DFT results

At the BEEF-vdW level, Ba6As4BiSb [#157] shows a volume of 40.2 Å³ per atom.

At the DFT (r2SCAN) level, the (001) surface of BaYBi [I4/mmm] (9.1 Å film) shows a surface energy of 0.26 J/m².

At the DFT (r2SCAN) level, Hf2C [#164] shows a volume of 16.5 Å³ per atom.

At the r2SCAN+SOC level, Ga replacing Al in AlY3C3 [#51] (sublattice concentration 1/4) (remark: doubtful: it includes the strain energy of another functional's geometry) shows a substitution energy of -0.15 eV.

According to hybrid DFT (HSE06), MgCd5S2Se4 [Cm] has a density of 4.899 g/cm³, a mean distance to the nearest neighbour of 2.580 Å, a lattice constant a of 22.23 Å, a lattice constant b of 4.259 Å, a lattice constant c of 6.922 Å and a β of the conventional cell of 90.13 °.

At the HISS level, the (110) face of CuNaC2 [#123] (film thickness 15.8 Å) shows a calculated smallest direct gap of 2.754 eV.

At the DFT (r2SCAN) level, a neutral Ta vacancy defect in MoWTa2P4 [#187] (supercell size: 32 atoms) shows a mean outward shift of the defect site's first shell of neighbours of -0.036 Å and a largest shift of a host atom of 0.056 Å.

According to hybrid DFT (HSE06), the (11-20) face of Cu4NiCo [#156] (film thickness 3.7 Å) has a magnetic moment of 0.49 μB per atom.

According to r2SCAN+D3(BJ), Ta replacing Ga in Ga2S2Te [#109] (sublattice concentration 1/16) (remark: doubtful: it includes the strain energy of another functional's geometry) has a substitution energy of 1.90 eV.

At the DFT-PBEsol level, Ag replacing Au in AuCaSrSi3 [#69] (sublattice concentration 1/4) shows a density of states within about 0.4 eV of the Fermi level of 0.239 states/eV per atom.

According to DFT-PBEsol, ordered Zr2.5Ti0.5Sn [#6] has a formation energy of -0.38 eV per atom.

According to DFT (r2SCAN), the (001) face of NiLaGe2 [#63] (film thickness 4.2 Å) has a mean distance to the nearest neighbour of 2.536 Å, a distance between the film's outermost nuclei of 2.324 Å and a shortest distance between two atoms of 2.332 Å.

According to DFT-PBEsol, the (100) face of Pd5Pt [#12] (film thickness 9.0 Å) has a density of states within about 0.2 eV of the Fermi level of 2.093 states/eV per atom.

At the DFT (LDA) level, the (100) surface of Hf2Co2In [P4/mbm] (10.6 Å film) shows a density of states within about 0.2 eV of the Fermi level of 0.674 states/eV per atom.

According to BEEF-vdW, the (010) surface of Mo6Ag [Fmmm] (6.6 Å film) (remark: doubtful: it includes the strain energy of another functional's geometry) has a surface energy of 2.49 J/m².

At the DFT-PBEsol level, a neutral F vacancy defect (site 6 of 6) in SnVBaF6 [#1] (relative to the pure elements, supercell of 27 atoms) shows a formation energy of 4.39 eV.

According to rev-vdW-DF2, the (110) face of ordered Cd0.5Zn0.5S [#31] (film thickness 6.8 Å) has an electron affinity of 4.11 eV.

According to DFT (r2SCAN), Nb14VSn [P4/mmm] has a density of states within about 0.4 eV of the Fermi level of 1.107 states/eV per atom.

At the hybrid DFT (HSE06) level, the (10-10) face of Al3PdSc3Si2 [#189] (film thickness 5.7 Å) shows a calculated band gap of 0.00 eV.

At the r2SCAN+rVV10 level, a neutral Al vacancy defect (next to 9 Al and 2 Mn) in Al12CoMn [#38] (relative to the pure elements, supercell of 28 atoms) (remark: doubtful: it includes the strain energy of another functional's geometry) shows a formation energy of 1.71 eV.

According to SevenNet-0 (machine-learned potential), a neutral Fe vacancy defect in PtFe [#51] (32-site supercell, μ_Fe at the Fe-rich limit) has a formation energy of 1.40 eV.

According to vdW-DF3-opt2, Au4PtY5 [#123] has a density of states within about 0.2 eV of the Fermi level of 0.634 states/eV per atom.

At the DFT-PBEsol level, La4GeSb [#11] (remark: doubtful: it relaxed to a cell whose proportions differ from the given one's by over 8%) shows a calculated band gap of 0.00 eV.

According to r2SCAN+rVV10, a nanosheet of Bi2Te3 [#62] (N = 2 layers) (remark: doubtful) has an electron effective mass of 0.14 electron masses.

According to hybrid DFT (HSE06), Nb substituting for S in BaMgS2O8 [R-3] (1 in 8) has a calculated widest gap near the Fermi level of 5.941 eV, a calculated gap between filled and empty levels of 0.707 eV, a net spin moment of the cell of 1 μB and a largest spin moment on one atom of 0.309 μB.

According to hybrid DFT (HSE06), ordered Si0.5Sn0.5 [#58] has a lattice constant a of 6.006 Å, a lattice constant b of 8.450 Å, a lattice constant c of 4.250 Å, a density of 4.521 g/cm³, a mean distance to the nearest neighbour of 2.474 Å and a shortest distance between two atoms other than H of 2.345 Å.

At the hybrid DFT (HSE06) level, P replacing N in In2Zr6N [#225] (sublattice concentration 1/4) shows a density of states within about 0.4 eV of the Fermi level of 0.719 states/eV per atom.

At the DFT (r2SCAN) level, a neutral Ru vacancy in RuPdSi4 [R-3m] (24-atom cell) shows a mean outward shift of the defect site's first shell of neighbours of -0.182 Å and a largest shift of a host atom of 1.422 Å.

According to PET-OMat-S (machine-learned potential), Pd replacing Ge (site 1 of 2) in TiZrGe2O8 [#3] (sublattice concentration 1/4) has a substitution energy of 4.01 eV.

According to DFT (r2SCAN), the (110) face of PdTiSi [#62] (film thickness 4.8 Å) has a mean distance to the nearest neighbour of 2.434 Å, a distance between the film's outermost nuclei of 3.612 Å and a shortest distance between two atoms of 2.363 Å.

At the PET-OMat-S (machine-learned potential) level, InY8Se4 [#87] shows a bulk modulus of 57 GPa.

At the DFT (r2SCAN) level, the (001) face of KNO2 [#14] (film thickness 6.7 Å) shows an electron affinity of 2.42 eV.